a mean-field microkinetic model on RPBE//rev-vdW-DF2 (worse than guessing on published processes) gives thermal-mode ALD Ir on Ir(111) (precursor: IrF6, co-reactant: CH3CH(CH3)OH) (doses: 10 Pa for 2 s then 100 Pa for 10 s, with 5 s purges) (remark: this model missed its lab check; etching; that may be false, as this functional puts deposition too far uphill; etching may be this functional's error) a net number of Ir atoms deposited per unit area per cycle at 400 °C of -4.5 atoms/nm².